Calculated properties

1. 4H-SiC (space group P63mc), Mg on Si's site next to interstitial F, 4H polytype, charge 0, spin 1/2, on the quasi-cubic site of Si, about Cs symmetry, nucleus: C with 4 Si at 1.87 to 1.90 Å, 2.8 Å from the atom with the most spin, mean of 2 alike: HSE ¹³C hyperfine A-tensor eigenvalue closest to zero 7.94 MHz, intermediate-magnitude principal value of the ¹³C hyperfine tensor 8.05 MHz, largest-magnitude principal component of the carbon-13 HFC tensor 24.5 MHz, core-polarization correction to the ¹³C Fermi-contact hyperfine coupling -5.72 MHz
2. C (space group Fd-3m, no. 227), nearest-neighbor Al_C–N_C pair, charge -1, spin 1/2, about Cs symmetry, nucleus: C with 4 C at 1.53 to 1.54 Å, 3.73 Å from the atom with the most spin, mean of 2 alike: HSE ¹³C hyperfine A-tensor eigenvalue closest to zero 12.6 MHz, intermediate-magnitude principal value of the ¹³C hyperfine tensor 12.8 MHz, largest-magnitude principal component of the carbon-13 HFC tensor 16.2 MHz, core-polarization correction to the ¹³C Fermi-contact hyperfine coupling -0.69 MHz